{"formula": "Sr₃SeS₂", "sg": "#164", "case": "valence-band holes", "xc": "HSE06 with spin–orbit coupling", "highest power factor over relaxation time (with a coefficient of at least 100 microvolt per K, 300 K) [×10¹⁰ W/(m K² s)]": 4.9}
{"formula": "B₆C", "sg": "#166", "case": "electron carriers", "xc": "HSE06 with spin–orbit coupling", "highest power factor over relaxation time (with a coefficient of at least 100 microvolt per K, 600 K) [×10¹⁰ W/(m K² s)]": 11}
{"formula": "SrLa₄ON₄", "sg": "#87", "case": "valence-band holes", "xc": "HSE06 with spin–orbit coupling", "highest power factor over relaxation time (300 K) [×10¹⁰ W/(m K² s)]": 24, "highest power factor over relaxation time (600 K) [×10¹⁰ W/(m K² s)]": 48, "highest power factor over relaxation time (900 K) [×10¹⁰ W/(m K² s)]": 78}
{"formula": "CdAl₄P₄Se", "sg": "#160", "case": "valence-band holes", "xc": "HSE06 with spin–orbit coupling", "highest power factor over relaxation time (300 K) [×10¹⁰ W/(m K² s)]": 3.7}
{"formula": "indium selenide (In₄Se₃)", "sg": "#58", "case": "electron carriers", "xc": "HSE06 with spin–orbit coupling", "highest power factor over relaxation time (300 K) [×10¹⁰ W/(m K² s)]": 4.7, "highest power factor over relaxation time (600 K) [×10¹⁰ W/(m K² s)]": 17, "highest power factor over relaxation time (900 K) [×10¹⁰ W/(m K² s)]": 33}
{"formula": "Ba3Bi2Te2S4", "sg": "R-3m", "case": "electrons", "xc": "r2SCAN with spin–orbit coupling", "remark": "The undoped crystal's own electrons and holes change the coefficient by 10 μV/K or more up to 10¹⁸ per cm³ at 600 K and up to 10¹⁹ at 900 K, and the second set's often at heavier doping and lower temperature too. Those values hang on the gap, and on giving electrons and holes the same relaxation time. r2SCAN usually makes a gap too narrow. HSE06 gives these bands a gap of 0.33 eV", "highest power factor over relaxation time (with a coefficient of at least 100 microvolt per K, 600 K) [×10¹⁰ W/(m K² s)]": 3.9, "highest power factor over relaxation time (with a coefficient of at least 100 microvolt per K, 900 K) [×10¹⁰ W/(m K² s)]": 6.9}
{"formula": "ScGe2TaO8", "sg": "I-4m2", "case": "holes", "xc": "HSE06 with spin–orbit coupling", "highest power factor over relaxation time (300 K) [×10¹⁰ W/(m K² s)]": 25, "highest power factor over relaxation time (600 K) [×10¹⁰ W/(m K² s)]": 47, "highest power factor over relaxation time (900 K) [×10¹⁰ W/(m K² s)]": 56}
{"formula": "C₂H₁₀Ce₂F₁₀N₂", "sg": "#15", "case": "electron carriers", "xc": "r2SCAN with spin–orbit coupling", "remark": "The electrons are so heavy that they may hop rather than move in bands, which the calculation assumes", "highest power factor over relaxation time (300 K) [×10¹⁰ W/(m K² s)]": 1.3, "highest power factor over relaxation time (600 K) [×10¹⁰ W/(m K² s)]": 0.98, "highest power factor over relaxation time (900 K) [×10¹⁰ W/(m K² s)]": 0.78}